Simulation summary

HgSc4P4Te (#160) by r2SCAN => cell volume per atom 20.6 Å^3/atom
Lu2TeS (R3m) by SCAN+rVV10 => mean density of states in a window of roughly ±0.2 eV centred on EF 0.145 states/eV per atom, structural energy difference relative to the R-3m form -37.14 meV atom⁻¹